First-principles data

monoclinic Cs₂RbI₃Br₆ (C2/m, No. 12)
functional: r2SCAN
CsIBr₂–RbIBr₂ mixing energy (R3̄m endmembers as reference): 0.380 meV per atom

CsRb2I3Br6 (C2/m)
functional: PBEsol
CsIBr₂–RbIBr₂ mixing energy (R3̄m endmembers as reference): 0.253 meV per atom